{"compound": "RhAl (rhodium aluminide)", "space_group": "Pm3̄m, #221", "system": "V solute, Δμi ≤ 0 and vacancy E_f ≥ 0 as the only bounds on the rich limits, no limits from other compounds", "method": "PBEsol on r2SCAN geometries", "remark": "the same calculation in r2SCAN missed its lab check", "Rh-rich equilibrium activation enthalpy of diffusion via V_Al, with its most stable site as the zero of energy [eV]": 2.88, "equilibrium activation energy for diffusion by the Al vacancy mechanism, relative to its most stable site (Al-rich limit) [eV]": 6.29}
{"compound": "NbAl₃ (niobium trialuminide)", "space_group": "I4/mmm, #139", "system": "Mg solute, Δμi ≤ 0 and vacancy E_f ≥ 0 as the only bounds on the rich limits, no limits from other compounds", "method": "optB86b-vdW on r2SCAN geometries", "remark": "the same calculation in r2SCAN missed its lab check", "Nb-rich equilibrium activation enthalpy of diffusion via V_Al, with its most stable site as the zero of energy [eV]": 2.60, "equilibrium activation energy for diffusion by the Al vacancy mechanism, relative to its most stable site (Al-rich limit) [eV]": 3.16}
{"compound": "AuAl₂ (purple plague)", "space_group": "Fm3̄m, #225", "system": "Ti solute, Δμi ≤ 0 and vacancy E_f ≥ 0 as the only bounds on the rich limits, no limits from other compounds", "method": "RPBE on r2SCAN geometries", "remark": "the same calculation in r2SCAN missed its lab check", "Au-rich equilibrium activation enthalpy of diffusion via V_Al, with its most stable site as the zero of energy [eV]": 1.74, "equilibrium activation energy for diffusion by the Al vacancy mechanism, relative to its most stable site (Al-rich limit) [eV]": 2.37}
{"compound": "Al3 Ni2", "space_group": "P3̄m1, #164", "system": "Ir solute, Δμi ≤ 0 and vacancy E_f ≥ 0 as the only bounds on the rich limits, no limits from other compounds", "method": "RPBE on r2SCAN geometries", "remark": "the same calculation in r2SCAN missed its lab check; this route is in doubt", "Ni-rich equilibrium activation enthalpy of diffusion via V_Al, with its most stable site as the zero of energy [eV]": 3.43, "equilibrium activation energy for diffusion by the Al vacancy mechanism, relative to its most stable site (Al-rich limit) [eV]": 6.90}
{"compound": "RuAl (ruthenium aluminide)", "space_group": "Pm3̄m, #221", "system": "Os solute, Δμi ≤ 0 and vacancy E_f ≥ 0 as the only bounds on the rich limits, no limits from other compounds", "method": "RPBE on r2SCAN geometries", "remark": "the same calculation in r2SCAN missed its lab check; this route is in doubt", "Ru-rich equilibrium activation enthalpy of diffusion via V_Al, with its most stable site as the zero of energy [eV]": 5.88, "equilibrium activation energy for diffusion by the Al vacancy mechanism, relative to its most stable site (Al-rich limit) [eV]": 9.69}